First-principles data

At the DFT (r2SCAN) level, NiAu2InBi (P3m1, no. 156) shows a volume of 22.7 A^3/atom. At the rVV10 level, Fe2Sb3 (R-3c, no. 167) (-1.5% biaxial strain in the (0001) plane) (remark: doubtful: the run may have ended in a false, metastable or unconverged electronic or spin state) shows an E_MCA (positive: easy axis, negative: easy plane) of -0.029 meV per atom and a MAE per unit volume (positive for easy-axis anisotropy) of -0.231 MJ/m³. At the hybrid DFT (HSE06) level, KNi2IO6 (R3, no. 146) (remark: not the ground state) shows a maximum local spin moment of 1.776 μ_B. At the DFT (PBEsol) level, ZrTa3C4 (C2/m) (+1.6% uniaxial strain along [100], other dimensions held) shows a DOS near EF (about ±0.2 eV) of 0.298 states/eV per atom, a strain energy per atom of 4.853 meV per atom and a uniaxial stress (+ tensile, − compressive) of 8.653 GPa. At the hybrid DFT (HSE06) level, SrNa2SiTe4 (I222, no. 23) shows an electron effective mass m* of 0.37 m0. At the PET-OMat-S (machine-learned potential) level, ordered Hg0.5Zn0.5Te (P3m1, no. 156) shows a volume of 33.1 A^3/atom. At the DFT (LDA) level, Al6AsP5 (Cm) (+1% uniaxial strain along [001]) shows a theoretical Eg of 1.44 eV. According to hybrid DFT (HSE06), FePtF6 (P-31c, no. 163) (remark: doubtful: the run may have ended in a false, metastable or unconverged electronic or spin state) has a theoretical Eg of 0.00 eV. According to DFT (r2SCAN), HfZrTiNi4As3P (Pm) (+1% biaxial strain in the (001) plane) has an a-axis lattice constant of 6.330 Å, a length of lattice vector b of 3.746 Å, a c of 7.079 Å, a D_calc of 7.997 g/cm³, a mean nearest-neighbor separation of 2.421 Å and a minimum distance from As to its nearest neighbors of 2.362 Å. According to GW (G0W0@r2SCAN), ZnSnAsP (I212121, no. 24) (+3.6% uniaxial strain along [100]) has a theoretical smallest valence-to-conduction band gap at the same k-point of 0.978 eV. At the MACE-MPA-0 (machine-learned potential) level, BaMgAg2V2O8 (P-3, no. 147) shows a volume of 14.3 A^3/atom. According to revTPSS, BaZrNi2Sb2 (R3m) (remark: doubtful: it includes the strain energy of another functional's geometry) has an enthalpy of formation of -0.65 eV per atom.